Crystal, Symmetry, Case, Functional, Computed energy gap [eV]
calcium tungstate (CaWO4), No. 141, "(100)-oriented surface, 7.4 Å film", HSE06 hybrid DFT, 6.20
NbW2S3Te3, No. 8, "2D sheet, 2 layers", TASK, 0.00
CoNi2Se4(010) surface, No. 12, 9.0 Å film, HSE06 hybrid DFT, 0.00
Pt3AuZn4, No. 123, -, HISS, 0.00